Computed values

dissociative electron attachment to gas-phase TaOBr2 yielding TaBr2⁻ + O was studied in r2SCAN-D4//ωB97X-D3(BJ) (remark: not checked against measurements; a ground state's spin is unsure), where its thermochemical threshold energy at 0 K equals 6.87 eV. the gas-phase dissociative electron attachment e⁻ + Et2O → OEt + C2H5⁻ (parent molecule: diethyl ether) was studied in CCSD(T)//ωB97X-D3(BJ) (remark: not checked against measurements; a structure keeps a stray imaginary mode), where its thermochemical threshold energy at 0 K equals 3.84 eV. the gas-phase ion-pair formation e⁻ + Ti(NMe2)2(OH) → Ti(NMe2)2⁺ + OH⁻ + e⁻ was studied in r2SCAN-D4//ωB97X-D3(BJ) (remark: not checked against measurements), where its thermochemical threshold energy at 0 K equals 9.33 eV. Within B2GP-PLYP-D3(BJ)//ωB97X-D3(BJ), non-resonant production of the Ti⁺/F⁻ ion pair by electron impact on gaseous TiF (remark: not checked against measurements) is found to have a thermochemical threshold energy at 0 K of 9.17 eV. Within r2SCAN-D4//ωB97X-D3(BJ), dissociative electron capture by H2SO4 in the gas phase giving SO2(OH) + OH⁻ (parent molecule: sulfuric acid) (remark: not checked against measurements) is found to have a thermochemical threshold energy at 0 K of 2.00 eV. the electron-induced cleavage of a free BCl2(NH3) molecule into neutral BCl2, the NH3⁺ fragment ion and 2 outgoing electrons was studied in ωB97M-V//ωB97X-D3(BJ) (remark: not checked against measurements), where its thermochemical threshold energy at 0 K equals 11.19 eV. Within PBE0-D3(BJ)//ωB97X-D3(BJ), the gas-phase dissociative ionization e⁻ + ZnEt2(NH3) → ZnEt2 + NH3⁺ + 2 e⁻ (remark: not checked against measurements) is found to have a thermochemical threshold energy at 0 K of 10.33 eV. Within PBE0-D3(BJ)//ωB97X-D3(BJ), the ionizing collision of an electron with a free AsO2Cl molecule producing AsOCl + O⁺ + 2e (remark: not checked against measurements) is found to have a thermochemical threshold energy at 0 K of 16.57 eV.